CoNi, (001) film, about 8 Å thick ({10-11} on the underlying hexagonal axes), with Ir for the outermost Co / vdW-DF / net magnetic moment μ 0.84 Bohr magnetons per atom
CN5Nb4Ta2 (Pmm2), W_{Ta} defect (next to 6 N), 1 in 8 / r²SCAN / near-Fermi-level density of states (DOS, window half-width ≈ 0.4 eV) 0.252 states/eV per atom
WMo4S8Se2 (Cm), Sc substituting for Mo (site 3 of 4), 1 in 12 / r2SCAN+D3(BJ) / a-axis lattice constant 5.583 angstrom / unit-cell parameter b 3.223 angstrom / unit-cell parameter c 30.94 angstrom / mean dopant–neighbour distance over the 6 closest atoms 2.550 angstrom / volumetric strain based on volume per atom 0.908 %
CaLaPd5As2 (P4/mmm), neutral As interstitial, 36-atom cell / HSE / near-Fermi-level density of states (DOS, window half-width ≈ 0.4 eV) 0.290 states/eV per atom
Ge2PdTi2(100) surface (P4/mbm), 9.6 Å film / r2SCAN-L (remark: doubtful: it includes the strain energy of another functional's geometry) / surface energy 1.66 J/m²
AtBiS (P2_1/m), neutral Cu_{i} defect, 24-atom cell / HSE06+D3(BJ) / calculated maximum bandgap in the neighbourhood of the Fermi energy 1.634 eV / calculated electronic gap between occupied and empty levels 0.000 eV
FeMoTi2(110) surface (P4/mmm), 8.5 Å film / LDA (remark: doubtful: it includes the strain energy of another functional's geometry) / surface energy 2.79 J/m²
BP2Ru3Sc3(10-10) surface (P-62m), 22.6 Å film / r²SCAN / mean nearest-neighbour distance 2.444 angstrom / film thickness measured between the outermost atomic centers 21.28 angstrom / shortest interatomic distance 2.272 angstrom
SbSc4Te3(100) surface (I4/mmm), 14.5 Å film / LDA / calculated energy gap 0.00 eV
Mn3PtS8 (R-3m), sheet, 2 layers / r²SCAN / net magnetic moment μ 0.75 Bohr magnetons per atom
Cd2P4SiSn(100) surface (I-4), 11.5 Å film / HISS (remark: doubtful: it includes the strain energy of another functional's geometry) / surface energy 0.98 J/m²
Ba3SiCl2 (Immm), neutral Cl vacancy, 30-atom cell / r²SCAN / net spin magnetic moment per cell 1.001 μB / highest spin magnetic moment among all atomic sites 0.029 μB
Ge7Si2Sn3 (C2), neutral Ge_{Si} defect, 36-atom cell / GGA-PBEsol / near-Fermi-level density of states (DOS, window half-width ≈ 0.4 eV) 0.092 states/eV per atom
Au3Mg5 (I4/mcm) / LDA / near-Fermi-level density of states (DOS, window half-width ≈ 0.4 eV) 0.263 states/eV per atom
Ga7Ni3 (Im-3m), neutral Ni_{i} defect, 40-atom cell, Ga-rich / LDA (remark: doubtful: it includes the strain energy of another functional's geometry) / energy of formation 1.34 eV
Ru3IrNiAl5 (P4mm) / HSE12s / near-Fermi-level density of states (DOS, window half-width ≈ 0.4 eV) 0.294 states/eV per atom
Sn2Pb2GeSTe4 (Imm2) / GGA-PBEsol / calculated energy gap 0.40 eV
Ta5W4Pd (P4/mmm), (110) surface, 9.1 Å film / r²SCAN / mean nearest-neighbour distance 2.696 angstrom / film thickness measured between the outermost atomic centers 6.754 angstrom / shortest interatomic distance 2.632 angstrom
KHS (Cmcm), (100) surface, 7.0 Å film / WC (remark: doubtful: it includes the strain energy of another functional's geometry) / surface energy 0.16 J/m²
B4FeO7 (Cmcm), Al_{Fe} defect, 1 in 4 / r²SCAN (remark: doubtful: the run may have ended in a false, metastable or unconverged electronic or spin state) / highest spin magnetic moment among all atomic sites 3.254 μB
HfPd2Cu (P4/mmm) / GGA-PBEsol / lowest optical-branch frequency at the BZ center (negative for an imaginary mode) 118.0 1/cm
Ag2S2Sr (Fddd), Na_{Sr} defect, 1 in 6 / OFR2 (remark: doubtful: it includes the strain energy of another functional's geometry) / ΔE_sub 3.31 eV
CaHfK2Se4 (P2/m), Sr_{K} defect (site 2 of 2), 1 in 8 / optB88-vdW (remark: doubtful: it includes the strain energy of another functional's geometry) / ΔE_sub -1.28 eV
Eu2O2S (P-3m1), (10-11) surface, 8.9 Å film / HISS / net magnetic moment μ 2.40 Bohr magnetons per atom
AsIn6N5 (P31m), neutral As_{In} defect (site 1 of 3), 36-atom cell / r²SCAN / calculated electronic gap between occupied and empty levels 0.000 eV
BaO8P2Si (C2/m) / LDA / calculated maximum bandgap in the neighbourhood of the Fermi energy 5.354 eV / calculated electronic gap between occupied and empty levels 5.354 eV
Al6GaN3P4 (R3m), neutral V_{Al} defect (site 5 of 6), 42-atom cell / optB88-vdW (remark: doubtful) / net spin magnetic moment per cell 0.340 μB / highest spin magnetic moment among all atomic sites 0.031 μB
Al2La4Zn(10-11) surface (R-3m), 4.5 Å film / r²SCAN / surface energy 0.94 J/m²
FeCoNi3 (I4mm), (100) surface, 7.4 Å film / GGA-PBEsol / net magnetic moment μ 1.26 Bohr magnetons per atom
PdTi (P4/mmm), In_{Pd} defect, 1 in 16 / TM / near-Fermi-level density of states (DOS, window half-width ≈ 0.4 eV) 1.161 states/eV per atom
Al5Cu2NiRu6 (P4mm), Fe_{Ru} defect (site 3 of 6), 16.7% Fe / GGA-PBEsol / near-Fermi-level density of states (DOS, window half-width ≈ 0.4 eV) 0.961 states/eV per atom / near-E_F spin polarization -6.34 % / net spin magnetic moment per cell 0.692 μB / highest spin magnetic moment among all atomic sites 0.569 μB
Mg3Sc4Se8 (C2/m), Mn_{Mg} defect (site 1 of 2), 1 in 6 / HISS / net spin magnetic moment per cell 3.944 μB / highest spin magnetic moment among all atomic sites 4.582 μB